Computed values

Ti2C (space group Fd-3m) | r2SCAN | phonon-limited resistivity along the most conductive direction at 300 K 27.22 uOhm cm
ScGaO3 (space group P6_3cm) | TASK | TASK-calculated energy separation between the lowest direct gap and the fundamental gap 0.07 eV
ZnIn2GeN4 (space group Pc), temperature: 300, grain: 20 | Boltzmann equation in r²SCAN | BTE-calculated mean phonon thermal conductivity κph at 300 K using the r²SCAN functional 35.59 W m-1 K-1 | minimum over directions of the lattice thermal conductivity κl at 300 K from r2SCAN Boltzmann transport 31.62 W m-1 K-1 | r2SCAN Boltzmann-transport lattice thermal conductivity anisotropy (highest/lowest direction) at 300 K 1.25 | mean relative phonon linewidth at 300 K (BTE, r2SCAN) 0.42 % | relative coherence contribution to the lattice thermal conductivity at 300 K (BTE, r2SCAN) 0.31 % | average lattice thermal conductivity at 300 K for a grain size of 20 nm (r2SCAN) 4.97 W m-1 K-1
Ba2NiUO6 (space group Fm-3m), gap: HSE06, wavelength: 218, thickness: 500 | an independent-particle absorption spectrum (r²SCAN+U, shifted to HSE06's gap) | computed offset of the absorption edge above Eg 0.94 eV | index of refraction at 218 nm 2.37 | birefringence Δn at 218 nm 0.000
LiRhSnO4 (space group Imma), (010) surface | r2SCAN | surface energy 1.28 J/m²
CsH2PO2 (space group Pnma) | an optimally tuned hybrid (PBE-based) | SR exact-exchange weight from optimal tuning 37.2 % | second central moment of the Wannier function used in the tuning procedure 2.14 Å²
Mg2GeO4 (space group C2/m) | r2SCAN | BTE-calculated LTC along the a axis at 300 K using r2SCAN 11.10 W m-1 K-1 | r2SCAN lattice thermal conductivity κL in the b direction at 300 K from the phonon Boltzmann equation 12.15 W m-1 K-1 | lattice thermal conductivity along the c axis at 300 K (BTE, r2SCAN) 13.04 W m-1 K-1 | phonon mean free path at which the normalized cumulative κL reaches 0.5 (BTE with r2SCAN, T = 300 K) 59.8 nm | κL (avg., isotopically pure, 300 K, r2SCAN-BTE) 12.74 W m-1 K-1 | fractional four-phonon contribution to the inverse lifetime of heat-carrying phonons at 300 K from Boltzmann transport theory at the r2SCAN level 5.5 %
Si2Se (space group Cmcm) | HSE06 | computed smallest direct gap 0.51 eV
Cd2SbTe (space group P-6m2) | G0W0@r²SCAN | G0W0 quasiparticle lifetime of electrons 2 eV above the Fermi level 9.3 fs | electron IMFP at 2 eV (G0W0) 8.4 nm | electron IMFP at 5 eV (G0W0) 2.6 nm | hot-hole lifetime at 2 eV (G0W0) 3.4 fs | hole λ_inel (2 eV, G₀W₀) 2.4 nm
ZrTe4 (space group P4/mcc) | HSE06 | computed band gap 0.00 eV
Zr2CSb (space group P6_3/mmc) | r2SCAN | computed band gap 0.00 eV
Sn5W8O22 (space group P6_3/m) | r²SCAN with the gap of HSE06, with independent particles | largest principal refractive index in the long-wavelength limit 2.64 | effective single-oscillator energy 5.2 eV
ilmenite-type MnGeO3 (space group R-3) | r²SCAN+U | G-modulus 70 GPa | Young modulus 186 GPa
MgHgTe2 (space group I-42d) | r2SCAN | mean atomic volume 34.9 A^3/atom
Sr2Zn6Si3 (space group P-62m) | r2SCAN | ratio of the second-largest to the largest principal plasma energy 0.49 | solar absorptance αs (flat surface) 51 % | light transmittance τv of a layer of thickness 200 nm under daylight illumination 0.00 % | Q_LSP (−ε′/ε″) at 555 nm 0.00 | 555 nm reflectivity 53 % | polarised reflectance contrast ΔR at 555 nm 3 points
Hf5Si4 (space group P4_12_12) | r2SCAN | fraction of the positive contribution to thermal expansion canceled by modes with negative Grüneisen parameters at 300 K (r2SCAN) 0.00 % | direction-averaged CLTE at 300 K (full QHA with r2SCAN) 7.9 ppm/K | absolute deviation of the average CLTE at 300 K from 21 × 10⁻⁶/K, calculated with r²SCAN 13.4 ppm/K